## Pt₃Mn (space group P4/mmm, tetragonal)
AM05 results
remark: not the ground state
electronic density of states near the Fermi level (within about 0.4 eV): 0.886 states/eV per atom
highest spin moment of any atom: 3.608 μ_B
measured: Pt3Mn (Cu3Au type, Pm-3m): ordered moment 3.6 μB (for Mn, 77 K, atomically ordered)

## Al₂W₃Ti₃C₄ (space group P3m1, trigonal)
optB86b-vdW results
electronic density of states near the Fermi level (within about 0.4 eV): 0.387 states/eV per atom

## Fe2Co6NiSi3 (space group I4/mmm)
WC results
electronic density of states near the Fermi level (within about 0.4 eV): 0.872 states/eV per atom
spin polarisation near the Fermi level: -44.65 %
highest spin moment of any atom: 2.668 μ_B

## Ta3Hf4VSi8 (space group Pmm2)
DFT (PBEsol) results
electronic density of states near the Fermi level (within about 0.4 eV): 0.515 states/eV per atom